Simulation summary

[r2SCAN+rVV10] a 3-atom Bi cluster on W(110), with half a layer of O in threefold hollows (2×1), lowest flat-lying form: shortest Bi-Bi bond length in the cluster = 3.02 Å, closest contact with a surface W atom = 2.80 Å, Bader charge transfer from the cluster to the support (positive when the cluster loses electrons) = 0.15 e, total Hirshfeld spin moment of the cluster = 0.0 μB, adhesion energy relative to the free cluster frozen in its supported geometry (positive = bound) = 6.51 eV
[r2SCAN+rVV10] a 4-atom Bi cluster on monolayer MoSe2, lowest flat-lying form (remark: the flat form isn't level): shortest Bi-Bi bond length in the cluster = 2.93 Å, closest contact with a surface Se atom = 3.53 Å, Bader charge transfer from the cluster to the support (positive when the cluster loses electrons) = 0.19 e, total Hirshfeld spin moment of the cluster = 0.2 μB, adhesion energy relative to the free cluster frozen in its supported geometry (positive = bound) = 0.80 eV
[r2SCAN+rVV10] Bi_3 on bare Ge(100)-p(2×2) with tilted (buckled) dimers, most stable 3D or vertical isomer: shortest Bi-Bi bond length in the cluster = 2.97 Å, closest contact with a surface Ge atom = 2.81 Å, Bader charge transfer from the cluster to the support (positive when the cluster loses electrons) = 0.32 e, total Hirshfeld spin moment of the cluster = 0.9 μB, adhesion energy relative to the free cluster frozen in its supported geometry (positive = bound) = 4.44 eV